compound; symmetry; functional; result
MgCd3Zn2Te6; P3m1; HSE06; electron effective mass 0.12 electron masses
Zr3TaSn2; #164; PBEsol; volume 20.7 Å³ per atom